DFT results

## tetragonal lanthanum nickel silicide (LaNi2Si2) (space group I4/mmm)
r²SCAN results
TCR at 300 K: 0.36 % per K
volume resistivity at 77 K: 4.4 μΩ-cm
ρ_wire (8 nm, 300 K, best of three axes): 27 μΩ-cm
current-weighted electron mean free path at 300 K: 5.2 nm
Drude relaxation time at 300 K: 8.5 fs
electronic thermal conductivity κe at 300 K estimated using the Wiedemann-Franz law: 28 W/(m K)

## Er6Cu16Al7 (space group Fm-3m)
r²SCAN results
ħω_p: 2.3 eV
vF,rms: 0.29 ×10⁶ m/s
ω_log: 15 meV
Allen–Dynes root-mean-square phonon frequency ω2: 19 meV
electron-phonon coupling constant λ times mean square phonon energy: 110 meV²
phonon energy at 50% of the integrated e-ph coupling strength λ: 14 meV